amorphous InGaZnO<sub>4</sub> with 6.9 OH groups/nm², surface Ga atom (bonded to 5 O; 4.4 Å below the adsorbate-free surface's top heavy atom) beside intact adsorbed AlMe2Cl, coverage 0.86 per nm² by PBEsol ΔSCF on r2SCAN+rVV10 geometries (remark: its lab check passed, but had no case like this; one small patch, and a learned potential made the glass; the surface is metastable, as it has a lower form; its calibration, in a metal, may not carry over; a bond of the surface opens) -> core-level Ga 2p3/2 binding energy (from the vacuum level of the adsorbate-free surface, calibrated to one measured line) 1121.77 eV